DFT results

1. clean (100) surface of copper, tetrakis(dimethylamido)hafnium adsorbed on a full inhibitor layer of aniline (bound by aniline → C6H6N* + ½ H2; 3.9 per nm²), lateral cell area: 1.01 nm²: optB88-vdW//r²SCAN+rVV10 (remark: not checked against measurements) molecular E_ads, negative for exothermic adsorption -1.03 eV
2. α-cristobalite SiO2(101) surface with 4.9 Si-H groups per nm², Mo(CO)6 adsorbed, lateral cell area: 1.63 nm²: optB88-vdW//r²SCAN+rVV10 (remark: not checked against measurements) molecular E_ads, negative for exothermic adsorption -0.52 eV
3. clean (110) surface of molybdenum, MoO2Cl2 adsorbed on a full inhibitor layer of iodoethane (bound by EtI → C2H5* + I*; 2.6 per nm²), less one molecule per cell,, lateral cell area: 1.54 nm²: r²SCAN+rVV10 (remark: not checked against measurements) molecular E_ads, negative for exothermic adsorption -3.75 eV
4. clean (111) surface of platinum, H2 adsorbed on a full inhibitor layer of acetylacetone (enol) (bound by Hacac → C5H7O2* + ½ H2; 2.4 per nm²), lateral cell area: 1.67 nm²: r²SCAN+rVV10 (remark: this method missed its lab check on layers' densities and losses) molecular E_ads, negative for exothermic adsorption -0.06 eV